Calculated properties

PET-OMat-S (machine-learned potential) predicts that TaNb7C2N2 (space group Pm) has a bulk modulus B of 218 GPa.
r2SCAN gives Fe3Ni (space group Fm-3m) a bulk modulus B of 189 GPa.